| compound | symmetry | system | theory | remark | result |
|---|---|---|---|---|---|
| ordered Sn0.5Ge0.5O2 | #65 | (001) biaxial strain, ε∥ = +3%, ε⊥ = 0 | rigid-ion Morse (force field) | - | energy relative to the unstrained cell 31.01 meV/atom; mean in-plane stress, positive in tension 14.31 GPa |
| In7P2As3Sb2 | #160 | uniaxial strain ∥ [1-100]: -0.75% | GFN1-xTB (tight binding) | - | energy relative to the unstrained cell 0.175 meV/atom; uniaxial stress, positive in tension -0.263 GPa |
| ordered Sc0.5Al0.5N | #156 | +2% equibiaxial strain in (11-20) | r2SCAN meta-GGA | - | energy relative to the unstrained cell 8.219 meV/atom; mean in-plane stress, positive in tension 5.500 GPa |
| MgFeNi2C | #123 | uniaxial strain ∥ [100]: -1% | MACE-MPA-0 (machine-learned potential) | - | energy relative to the unstrained cell 0.857 meV/atom; uniaxial stress, positive in tension -2.517 GPa |
| InGa2AlSb4 | #82 | uniaxial strain ∥ [110]: +2% | r2SCAN meta-GGA | - | energy relative to the unstrained cell 2.937 meV/atom; uniaxial stress, positive in tension 1.526 GPa |
| Mg3ZnO4 | Pmmm | -3% uniaxial strain along [010], other dimensions held | r2SCAN meta-GGA | - | energy relative to the unstrained cell 9.407 meV/atom; uniaxial stress, positive in tension -10.98 GPa |
| Pb2CdSnSe4 | #160 | uniaxial strain ∥ [0001]: +0.8% | r2SCAN meta-GGA | - | energy relative to the unstrained cell 0.270 meV/atom; uniaxial stress, positive in tension 0.413 GPa |
| HgZn3STe3 | P3m1 | +2.4% biaxial strain in the (10-10) plane | PBEsol+U | - | energy relative to the unstrained cell 7.818 meV/atom; mean in-plane stress, positive in tension 1.998 GPa |
| ordered Rb0.75K0.25I | #65 | (001) biaxial strain, ε∥ = -3%, ε⊥ = 0 | DFT (PBEsol) | - | energy relative to the unstrained cell 7.643 meV/atom; mean in-plane stress, positive in tension -0.939 GPa |
| WSTe | #160 | (0001) biaxial strain, ε∥ = +2%, ε⊥ = 0 | rev-vdW-DF2 | - | energy relative to the unstrained cell 11.50 meV/atom; mean in-plane stress, positive in tension 3.998 GPa |
| ordered Zn0.5Hg0.5Se | #8 | +2% strain along the [001] axis, no transverse cell relaxation | DFT (PBEsol) | - | energy relative to the unstrained cell 2.618 meV/atom; uniaxial stress, positive in tension 1.640 GPa |
| MgO (magnesia) | #225 | shear strain of +4.5% between the [001] and [110] directions | DFT (PBEsol) | - | energy relative to the unstrained cell 8.518 meV/atom; shear stress 6.498 GPa |
| scheelite-type hafnium orthosilicate | #88 | (110) biaxial strain, ε∥ = +2.4%, ε⊥ = 0 | r2SCAN meta-GGA | - | energy relative to the unstrained cell 19.04 meV/atom; mean in-plane stress, positive in tension 12.29 GPa |
| CoB (cobalt monoboride) | #63 | shear strain of +3.38% between the [010] and [100] directions | MACE-MPA-0 (machine-learned potential) | - | energy relative to the unstrained cell 4.477 meV/atom; shear stress 5.388 GPa |
| D019 MoIr3 | - | +1.2% equibiaxial strain in (11-20) | PET-MAD-S 1.6 (machine-learned potential) | - | energy relative to the unstrained cell 7.854 meV/atom; mean in-plane stress, positive in tension 6.951 GPa |
| 2H-indium(III) arsenide | - | +2% strain along the [11-20] axis, no transverse cell relaxation | GFN1-xTB (tight binding) | - | energy relative to the unstrained cell 2.510 meV/atom; uniaxial stress, positive in tension 1.410 GPa |
| rutile stannic oxide | - | (100) biaxial strain, ε∥ = +1.5%, ε⊥ = 0 | PBEsol+D3(BJ)-ATM+SOC | - | energy relative to the unstrained cell 7.738 meV/atom; mean in-plane stress, positive in tension 6.643 GPa |
| half-Heusler TiPtGe | #216 | -3% equibiaxial strain in (110) | r2SCAN meta-GGA | - | energy relative to the unstrained cell 31.07 meV/atom; mean in-plane stress, positive in tension -9.977 GPa |
| HgSnSe | #67 | (001) biaxial strain, ε∥ = +2%, ε⊥ = 0 | r2SCAN+rVV10 | doubtful | energy relative to the unstrained cell 7.555 meV/atom |
| Pb4STe3 | C2/m | -1.5% uniaxial strain along [010] | DFT (PBEsol) | - | energy relative to the unstrained cell 1.135 meV/atom; uniaxial stress, positive in tension -0.769 GPa |
| MgAgAl4 | C2/m | +2.4% biaxial strain in the (001) plane, other dimensions held | EAM (force field) | - | energy relative to the unstrained cell 8.235 meV/atom; mean in-plane stress, positive in tension 2.797 GPa |
| CdSn2Se2Te | #156 | +1.5% equibiaxial strain in (0001) | PET-MAD-S 1.6 (machine-learned potential) | - | energy relative to the unstrained cell 2.821 meV/atom; mean in-plane stress, positive in tension 1.073 GPa |
| MgCN2 (magnesium cyanamide) | #194 | shear strain of +0.75% between the [1-100] and [11-20] directions | PET-MAD-S 1.6 (machine-learned potential) | - | energy relative to the unstrained cell 0.093 meV/atom; shear stress 0.387 GPa |
| PbCd3S4 | Cm | +3% biaxial strain in the (100) plane | MACE-MPA-0 (machine-learned potential) | - | energy relative to the unstrained cell 8.145 meV/atom; mean in-plane stress, positive in tension 1.422 GPa |